Simulation summary

Compound  Space group  Case  Method  Remark  Result
hydroxylated monoclinic ZrO2(-111) with 4.5 bridging OH nm⁻²  -  tetrakis(dimethylamido)zirconium adsorbed on a full inhibitor layer of (dimethylamino)trimethylsilane (bound by SiMe3(NMe2) + H* → SiC3H9* + C2H7N; 3.0 per nm²), less one molecule per cell,, lateral cell area 1.33 nm², under 10 Pa of gas  transition-state theory on HSE06-D3(BJ)//r2SCAN+rVV10  not checked against measurements; with estimated vibrations  log10 of the equilibrium fractional coverage of the molecular (non-dissociated) precursor state at 250 °C, ignoring its reactions -7.0
reaction Si2Cl6* → 2 SiCl3* on Si-terminated NbSi2(10-12) precovered with 3.9 CH3O per nm²  -  supercell area of 1.53 nm²  harmonic transition-state theory on optB88-vdW//rev-vdW-DF2  the same calculation in rev-vdW-DF2 missed its lab check on clean surfaces' barriers; the surface itself rearranges; the layer rearranges into a higher form than its reference, and a lower one may exist; an adsorbed state may be short-lived; only an estimate, as no saddle converged; may be too fast, as any rise to the separated fragments isn't counted  log₁₀ of the forward rate constant k_f (s⁻¹) at 200 °C 3.6; log₁₀ of the forward rate constant k_f (s⁻¹) at 300 °C 5.2; log₁₀ of the forward rate constant k_f (s⁻¹) at 400 °C 6.3
gas-phase reaction Mo((CH3)3CN)2Cl2 → Mo((CH3)3CN)2Cl + Cl  -  -  r2SCAN+rVV10//PBE0-D3(BJ)  not checked against measurements  Δ_rH(298 K) 422.4 kJ/mol
ordered Ga0.125Al0.875N  Cm, monoclinic  Ta_{Ga}, alloy with an ordered atomic arrangement  DD-RSH-CAM  -  Ta–N nearest-neighbour bond length for charge +2 1.93 Å; off-centre displacement of the Ta atom at charge +2 0.05 Å; Ta–N nearest-neighbour bond length for charge +1 1.96 Å; off-centre displacement of the Ta atom at charge +1 0.16 Å; Ta–N nearest-neighbour bond length for charge 0 2.04 Å; off-centre displacement of the Ta atom at charge 0 0.28 Å
Be/O co-substituted wurtzite Al0.67Sc0.33N (8.33% of cation sites Be, 8.33% of anion sites O)  -  fully relaxed, single Al28Sc16Be4N44O4 SQS  DFT-PBEsol  the same calculation in r2SCAN+rVV10 missed its lab check; functionals disagree widely  k_t² 24.7 %
CH4/IrSi(011), Si-terminated, axes b < a < c  -  -  rev-vdW-DF2  this method missed its lab check  adsorption energy, with more negative values meaning stronger binding -0.15 eV
HfO2 (polar orthorhombic, No. 29) doped with Sc and Nb on 6.25% and 6.25% of the cation sites respectively  -  fully relaxed, single Hf28Sc2Nb2O64 SQS  r2SCAN+rVV10  -  average volume per cation 32.92 Å^3; average anion off-centering along the polar direction, relative to the fluorite sites 0.285 Å
unimolecular decomposition of RuO2I(g) to RuOI(g) and O(g)  -  -  B2GP-PLYP-D3(BJ)//ωB97X-D3(BJ)  not checked against measurements; a ground state's spin is unsure  bond dissociation energy (BDE) at 0 K 5.52 eV
amorphous In-Ga-Zn oxide (In:Ga:Zn = 1:3:2)  -  O atom (bonded to 2 Ga and 1 Zn; to 2 Ga and 2 Zn without the defect; 3.30 Å from the defect) at an O vacancy holding one H (charge -1; as H on metal; the missing O was bonded to 3 Ga and 1 Zn; nearest metals Ga at 2.0 Å, Ga at 2.2 Å, Ga at 2.4 Å, Zn at 2.4 Å and Ga at 3.0 Å)  DFT-r2SCAN  such values missed their lab check; a learned potential made the glass; it may ionize in a larger cell; metals trap two of the electrons, and in HSE06 such forms are almost never as stable as charge +1; includes a lasting rearrangement of the glass  ¹⁷O quadrupole coupling constant (C_Q) -3.82 MHz; quadrupole asymmetry parameter η 0.61
a-Si3N4 slab terminated by NH2 (4.3 nm⁻²) and NH (4.3 nm⁻²)  -  reaction N-H* + MoCl5 → N-MoCl4* + HCl at a full inhibitor layer of benzoic acid (bound by PhCOOH + NH2* → C7H5O2* + NH3; 4.3 per nm²), surface cell area 1.16 nm²  r2SCAN+rVV10  not checked against measurements; its edge-sharing tetrahedra may be unusually reactive; one patch of a glass that a learned potential made; the by-product is still bonded; the slab has a lower form  reaction energy ΔE_r from isolated reactants to the intermediate before by-product release 1.51 eV
interstitial H at the metastable form of the Σ5 (310)[001] symmetric tilt grain boundary in θ-CuAl2  -  solute coverage of one atom per 0.91 nm²  RPBE  not checked against measurements; a lower structure may exist  segregation energy at the most stable site, relative to an interstitial site in bulk CuAl2 (negative = favourable) -0.17 eV
reaction BC* → B* + C* on Al/Ni-terminated NiAl(110)  -  -  optB88-vdW//rev-vdW-DF2  the same calculation in rev-vdW-DF2 missed its lab check; the saddle has no imaginary mode on a rigid slab  E_a from the adsorbed reactant 1.27 eV
gas-phase dissociation WPhF5⁻ → WF5⁻ + Ph  -  -  ωB97M-V//ωB97X-D3(BJ)  not checked against measurements  dissociation energy at 0 K 3.28 eV
free pair of neutral rhodium and indium atoms  -  lowest electronic state found, head-on collision, vs. center-of-mass energy  scalar-relativistic MP2  not checked against measurements  distance of closest approach r_0 at E = 1 eV 1.864 Å; distance of closest approach r_0 at E = 3 eV 1.805 Å; distance of closest approach r_0 at E = 10 eV 1.660 Å; distance of closest approach r_0 at E = 30 eV 1.464 Å; distance of closest approach r_0 at E = 100 eV 1.205 Å; distance of closest approach r_0 at E = 300 eV 0.951 Å
gas-phase reaction CoCp(CO)2 + Si(NH2)4 → Co(NH2)(CO)2 + Si(NH2)3(cyclo[CHCHCHCHCH])  -  second reactant: a molecular model of an amino group; surface modeled: silicon nitride  PBE0-D3(BJ)//ωB97X-D3(BJ)  not checked against measurements; the saddle lies below the separated products; another of the model's groups binds in the highest saddle, which may lie too low  enthalpy of activation at 298 K (triplet pathway, from separated reactants) 147.1 kJ/mol
Cl on O's site in amorphous InGaZnO4 (cooled at 3 K/ps)  -  charge +1, as a chloride ion, with Cl bonded to Zn at 2.45 Å, In at 2.47 Å, Zn at 2.52 Å, In at 2.59 Å  DFT-r2SCAN  a learned potential made the glass  highest local vibrational mode frequency of the defect (harmonic, frozen host) 325 cm-1; net charge on that Cl (Bader partitioning) -0.64 e
free pair of neutral silver and iridium atoms  -  spin-polarized (unrestricted), lowest state found  scalar-relativistic r2SCAN  -  expectation value of the S² operator with the atoms 0.9 Å apart 2.02; expectation value of the S² operator with the atoms 1 Å apart 2.02; expectation value of the S² operator with the atoms 1.1 Å apart 2.02; expectation value of the S² operator with the atoms 1.2 Å apart 2.01; expectation value of the S² operator with the atoms 1.3 Å apart 2.01; expectation value of the S² operator with the atoms 1.4 Å apart 2.02
WF6(ads) on Si-terminated WSi2(112), tetragonal phase  -  -  r2SCAN+rVV10//rev-vdW-DF2  the same calculation in rev-vdW-DF2 missed its lab check  adsorption energy, with more negative values meaning stronger binding -1.44 eV; formation energy referenced to solid W and gas-phase HF and H2 -4.37 eV
methylated amorphous SiO2 with 2.8 Si-CH3/nm² and 1.4 OH/nm² (model of SiOCH)  -  reaction Ru(cymene)(chd) → Ru(cymene)* + chd (Ru(cymene)(chd) = (1,3-cyclohexadiene)(p-cymene)ruthenium), lateral cell area 1.45 nm², under 10 Pa of gas  transition-state theory on rev-vdW-DF2//r2SCAN+rVV10  this method missed its lab check on sticking probabilities; a higher saddle may lie on the way; a lower path may exist; an upper limit; one patch of a glass that a learned potential made; the slab may have a lower form; with estimated vibrations  base-10 logarithm of the unimolecular rate constant from the adsorbed state in s⁻¹ at 250 °C -22.5
TiOCl + Cl⁺ dissociation channel of isolated TiOCl2⁺  -  -  ωB97M-V//ωB97X-D3(BJ)  not checked against measurements  dissociation energy at 0 K 6.28 eV
O vacancy filled by one H in amorphous In-Ga-Zn oxide, In:Ga:Zn atomic ratio 2:3:1  -  q = -1, H–Ga = 1.62 Å, H–In = 2.27 Å, nearest O at 2.55 Å from H  DFT-r2SCAN  a learned potential made the glass; this method's wavenumbers just missed their lab check  harmonic ν_max of H 1615 cm-1; net Bader charge of H -0.48 e
YF3 surface with (010) orientation  -  reaction Y(hfac)2* + F* → Y vacancy + YF(hfac)2(g) at a top Y atom (originally bonded to 8 F), 1.66 nm² supercell  rev-vdW-DF2//r2SCAN+rVV10  not checked against measurements; a state may be metastable  desorption energy of the etching product 4.42 eV
the transition state of the gas-phase addition MoO2Br2 + H2O → MoO(OH)2Br2  -  singlet path  ωB97X-D3(BJ)  -  imaginary frequency ν‡ (absolute value) 1433 cm-1; Hirshfeld partial charge summed over the first reactant's atoms -0.02 e
amorphous In-Ga-Zn-O (In:Ga:Zn = 1:1:4)  -  In atom (bonded to 6 O; 3.77 Å from the defect) at interstitial H (charge -1; as H on metal; nearest metals Zn at 1.6 Å, Zn at 1.7 Å, Zn at 2.9 Å, Ga at 3.2 Å and In at 3.5 Å)  DFT-r2SCAN  such values missed their lab check, which had only other elements; a learned potential made the glass; usually not the lowest form at this charge; includes a lasting rearrangement of the glass; the sign means little, as η is near 1  ¹¹⁵In nuclear quadrupole coupling constant (C_Q) 154 MHz; quadrupole asymmetry parameter η 1